Calculated properties

Task: estimate the HISS result for one Cl atom replacing one O atom in amorphous In-Ga-Zn oxide (In:Ga:Zn atomic ratio 2:1:1) (at an O site with original In–O bond lengths of 2.02, 2.06 and 2.12 Å) (remark: a learned potential made the glass; not checked against measurements; one site in one model).
Answer: reaction energy of filling the O vacancy (negative if favourable) (from ½Cl2, charge 0 when empty and +1 when filled, Fermi level at the conduction band minimum) -0.74 eV and reaction energy of filling the O vacancy (negative if favourable) (from ½Cl2, charge +2 when empty and +1 when filled, Fermi level at the conduction band minimum) -1.80 eV